Computed values

crystal, case, functional, remark, ¹⁷O quadrupole coupling constant (C_Q) [MHz], quadrupolar asymmetry parameter ηQ
amorphous InGaZnO4 (a-InGaZnO4), "O atom (bonded to 2 In and 1 Ga; 3.62 Å from the defect) at interstitial H (charge +1; as a hydroxyl; nearest metals Zn at 2.4 Å, Zn at 2.5 Å, Zn at 2.6 Å, In at 2.7 Å and Zn at 2.9 Å)", r²SCAN, such values missed their lab check; a learned potential made the glass; includes a lasting rearrangement of the glass, -4.71, 0.88